Simulation summary

Q: What does r2SCAN+rVV10 give for BiAuW2O8 [C2/m]?
A: The V/N is 13.4 Å³ per atom.

Task: estimate the r2SCAN+rVV10 result for the (331) surface of pyrochlore La2Hf2O7 [Fd-3m].
Answer: surface energy γ 1.54 J m⁻²

Q: What does r²SCAN give for Ti2Cr2C3 [C2/m]?
A: The surface energy of the most stable facet and termination in the C-rich limit is 2.26 J m⁻² and the electron work function for the energetically most favorable surface orientation and termination in the carbon-rich limit is 4.28 eV.

Q: What does r2SCAN+U give for NaCa4Ti4NbSi5O25 [P1]?
A: The bulk elastic modulus is 126 GPa.